First-principles data

Sc6Si2SeS3 (C2/m)
functional: DFT (r2SCAN)
absorptive part of the interband relative permittivity at 3 eV: 8.2
absorptive part of the interband relative permittivity at 5 eV: 6.5

CaIrSb2 (P4/nmm)
functional: DFT (r2SCAN)
absorptive part of the interband relative permittivity at 0.5 eV: 61
absorptive part of the interband relative permittivity at 0.75 eV: 37
absorptive part of the interband relative permittivity at 1 eV: 31
absorptive part of the interband relative permittivity at 1.25 eV: 22
absorptive part of the interband relative permittivity at 1.5 eV: 17
absorptive part of the interband relative permittivity at 2 eV: 13

Sc5MgGa4 (P4/mmm, no. 123)
functional: DFT (r2SCAN)
absorptive part of the interband relative permittivity at 3 eV: 12
absorptive part of the interband relative permittivity at 5 eV: 8.9

Zr2IrSi (Amm2, no. 38)
functional: DFT (r2SCAN)
absorptive part of the interband relative permittivity at 3 eV: 15
absorptive part of the interband relative permittivity at 5 eV: 11

Li3TbBi2 (P-3m1, no. 164)
functional: DFT (r2SCAN)
absorptive part of the interband relative permittivity at 3 eV: 14
absorptive part of the interband relative permittivity at 5 eV: 11

NiCu2 (Pnma, no. 62)
functional: DFT (r2SCAN)
absorptive part of the interband relative permittivity at 3 eV: 11
absorptive part of the interband relative permittivity at 5 eV: 5.0

Sc4Ir2Cu (R-3m, no. 166)
functional: DFT (r2SCAN)
absorptive part of the interband relative permittivity at 3 eV: 11
absorptive part of the interband relative permittivity at 5 eV: 11

Sc5Ni3 (P63/mcm)
functional: DFT (r2SCAN)
absorptive part of the interband relative permittivity at 0.5 eV: 98
absorptive part of the interband relative permittivity at 0.75 eV: 60
absorptive part of the interband relative permittivity at 1 eV: 42
absorptive part of the interband relative permittivity at 1.25 eV: 29
absorptive part of the interband relative permittivity at 1.5 eV: 24
absorptive part of the interband relative permittivity at 2 eV: 18

D022 titanium trialuminide
functional: DFT (r2SCAN)
absorptive part of the interband relative permittivity at 3 eV: 22
absorptive part of the interband relative permittivity at 5 eV: 21

AgAu2Zn5 (I4/mmm, no. 139)
functional: DFT (r2SCAN)
absorptive part of the interband relative permittivity at 0.5 eV: 73
absorptive part of the interband relative permittivity at 0.75 eV: 46
absorptive part of the interband relative permittivity at 1 eV: 37
absorptive part of the interband relative permittivity at 1.25 eV: 21
absorptive part of the interband relative permittivity at 1.5 eV: 15
absorptive part of the interband relative permittivity at 2 eV: 16

Ti4MoRu3 (P4/mmm)
functional: DFT (r2SCAN)
absorptive part of the interband relative permittivity at 3 eV: 27
absorptive part of the interband relative permittivity at 5 eV: 13

ordered CaGa0.25Al0.75 (Pmm2, no. 25)
functional: DFT (r2SCAN)
absorptive part of the interband relative permittivity at 0.5 eV: 12
absorptive part of the interband relative permittivity at 0.75 eV: 14
absorptive part of the interband relative permittivity at 1 eV: 21
absorptive part of the interband relative permittivity at 1.25 eV: 25
absorptive part of the interband relative permittivity at 1.5 eV: 29
absorptive part of the interband relative permittivity at 2 eV: 13

Y2TaRu3 (Cmmm, no. 65)
functional: DFT (r2SCAN)
absorptive part of the interband relative permittivity at 0.5 eV: 30
absorptive part of the interband relative permittivity at 0.75 eV: 23
absorptive part of the interband relative permittivity at 1 eV: 24
absorptive part of the interband relative permittivity at 1.25 eV: 26
absorptive part of the interband relative permittivity at 1.5 eV: 26
absorptive part of the interband relative permittivity at 2 eV: 19

In6SnBi2 (C2/m, no. 12)
functional: r2SCAN+rVV10
absorptive part of the interband relative permittivity at 0.5 eV: 162
absorptive part of the interband relative permittivity at 0.75 eV: 92
absorptive part of the interband relative permittivity at 1 eV: 68
absorptive part of the interband relative permittivity at 1.25 eV: 57
absorptive part of the interband relative permittivity at 1.5 eV: 50
absorptive part of the interband relative permittivity at 2 eV: 24

Cs2TlF6 (Fm-3m, no. 225)
functional: DFT (r2SCAN)
absorptive part of the interband relative permittivity at 3 eV: 0.00
absorptive part of the interband relative permittivity at 5 eV: 0.01

Ca2Ir3InGa4 (P-4m2, no. 115)
functional: DFT (r2SCAN)
absorptive part of the interband relative permittivity at 3 eV: 10
absorptive part of the interband relative permittivity at 5 eV: 5.3

Ti3NbS8 (R-3m, no. 166)
functional: r2SCAN+rVV10
absorptive part of the interband relative permittivity at 0.5 eV: 2.6
absorptive part of the interband relative permittivity at 0.75 eV: 6.1
absorptive part of the interband relative permittivity at 1 eV: 7.2
absorptive part of the interband relative permittivity at 1.25 eV: 7.5
absorptive part of the interband relative permittivity at 1.5 eV: 9.3
absorptive part of the interband relative permittivity at 2 eV: 13

Y2GaSn2 (C2/m, no. 12)
functional: DFT (r2SCAN)
absorptive part of the interband relative permittivity at 0.5 eV: 46
absorptive part of the interband relative permittivity at 0.75 eV: 32
absorptive part of the interband relative permittivity at 1 eV: 30
absorptive part of the interband relative permittivity at 1.25 eV: 25
absorptive part of the interband relative permittivity at 1.5 eV: 21
absorptive part of the interband relative permittivity at 2 eV: 20

TiCr3Ge2C2 (P3m1, no. 156)
functional: DFT (r2SCAN)
absorptive part of the interband relative permittivity at 3 eV: 15
absorptive part of the interband relative permittivity at 5 eV: 11

CaTiTaIr2 (I-4m2, no. 119)
functional: DFT (r2SCAN)
absorptive part of the interband relative permittivity at 0.5 eV: 55
absorptive part of the interband relative permittivity at 0.75 eV: 37
absorptive part of the interband relative permittivity at 1 eV: 24
absorptive part of the interband relative permittivity at 1.25 eV: 13
absorptive part of the interband relative permittivity at 1.5 eV: 13
absorptive part of the interband relative permittivity at 2 eV: 12

La4Bi3N2 (C2/m, no. 12)
functional: r2SCAN+rVV10
absorptive part of the interband relative permittivity at 0.5 eV: 14
absorptive part of the interband relative permittivity at 0.75 eV: 8.4
absorptive part of the interband relative permittivity at 1 eV: 7.8
absorptive part of the interband relative permittivity at 1.25 eV: 8.6
absorptive part of the interband relative permittivity at 1.5 eV: 6.9
absorptive part of the interband relative permittivity at 2 eV: 7.4

ScMgNiRh (P4mm, no. 99)
functional: DFT (r2SCAN)
absorptive part of the interband relative permittivity at 0.5 eV: 144
absorptive part of the interband relative permittivity at 0.75 eV: 73
absorptive part of the interband relative permittivity at 1 eV: 43
absorptive part of the interband relative permittivity at 1.25 eV: 33
absorptive part of the interband relative permittivity at 1.5 eV: 22
absorptive part of the interband relative permittivity at 2 eV: 11

La2Au4SnBi (P-3m1, no. 164)
functional: DFT (r2SCAN)
absorptive part of the interband relative permittivity at 0.5 eV: 73
absorptive part of the interband relative permittivity at 0.75 eV: 55
absorptive part of the interband relative permittivity at 1 eV: 32
absorptive part of the interband relative permittivity at 1.25 eV: 22
absorptive part of the interband relative permittivity at 1.5 eV: 20
absorptive part of the interband relative permittivity at 2 eV: 17

PdPt7Si2 (I4/mmm, no. 139)
functional: DFT (r2SCAN)
absorptive part of the interband relative permittivity at 0.5 eV: 93
absorptive part of the interband relative permittivity at 0.75 eV: 58
absorptive part of the interband relative permittivity at 1 eV: 39
absorptive part of the interband relative permittivity at 1.25 eV: 29
absorptive part of the interband relative permittivity at 1.5 eV: 26
absorptive part of the interband relative permittivity at 2 eV: 17

Ce2Zn5Pb (Cmcm, no. 63)
functional: DFT (r2SCAN)
absorptive part of the interband relative permittivity at 3 eV: 18
absorptive part of the interband relative permittivity at 5 eV: 7.6

Sc4Ni2Sn5 (P2/m, no. 10)
functional: DFT (r2SCAN)
absorptive part of the interband relative permittivity at 3 eV: 17
absorptive part of the interband relative permittivity at 5 eV: 8.1

HfCoBC (P4/nmm, no. 129)
functional: DFT (r2SCAN)
absorptive part of the interband relative permittivity at 0.5 eV: 30
absorptive part of the interband relative permittivity at 0.75 eV: 31
absorptive part of the interband relative permittivity at 1 eV: 31
absorptive part of the interband relative permittivity at 1.25 eV: 33
absorptive part of the interband relative permittivity at 1.5 eV: 30
absorptive part of the interband relative permittivity at 2 eV: 21

Ti2PdIn (P4/mmm)
functional: DFT (r2SCAN)
absorptive part of the interband relative permittivity at 3 eV: 12
absorptive part of the interband relative permittivity at 5 eV: 14

RhPd6Cu (P4/mmm, no. 123)
functional: DFT (r2SCAN)
absorptive part of the interband relative permittivity at 3 eV: 10
absorptive part of the interband relative permittivity at 5 eV: 5.1

Pd3Cu2Sn (Cmmm, no. 65)
functional: DFT (r2SCAN)
absorptive part of the interband relative permittivity at 0.5 eV: 96
absorptive part of the interband relative permittivity at 0.75 eV: 49
absorptive part of the interband relative permittivity at 1 eV: 25
absorptive part of the interband relative permittivity at 1.25 eV: 20
absorptive part of the interband relative permittivity at 1.5 eV: 19
absorptive part of the interband relative permittivity at 2 eV: 14

Ac2IrHg (R-3m, no. 166)
functional: DFT (r2SCAN)
absorptive part of the interband relative permittivity at 3 eV: 9.1
absorptive part of the interband relative permittivity at 5 eV: 4.1

Ba2Pd4GaAs3 (P-4m2, no. 115)
functional: DFT (r2SCAN)
absorptive part of the interband relative permittivity at 0.5 eV: 73
absorptive part of the interband relative permittivity at 0.75 eV: 41
absorptive part of the interband relative permittivity at 1 eV: 22
absorptive part of the interband relative permittivity at 1.25 eV: 18
absorptive part of the interband relative permittivity at 1.5 eV: 17
absorptive part of the interband relative permittivity at 2 eV: 10